missing O atom near the interface of amorphous HfO2 with amorphous In3GaZn2O8, interface 2, depth 2.8 Å into a-In3GaZn2O8, CN(In) = 3, CN(Zn) = 1 by HISS (remark: one site in one model; shallow levels aren't counted; a lower structure may be missing) -> stable charge state at the VBM of amorphous In3GaZn2O8 2 e, equilibrium charge state at E_F = E_C in a-In3GaZn2O8 0.00 e
an O vacancy with added 2 H near the interface of amorphous Al2O3 on amorphous In3GaZn2O8, 2.6 Å into the amorphous In3GaZn2O8 from interface 1 by HSE06 (remark: one site in one model; shallow levels aren't counted; the passivant doesn't stay bonded at the defect; the defect moves or rebonds away from this site; includes a wider rearrangement of the stack) -> stable charge state at the VBM of amorphous In3GaZn2O8 4 e, equilibrium charge state at E_F = E_C in a-In3GaZn2O8 2 e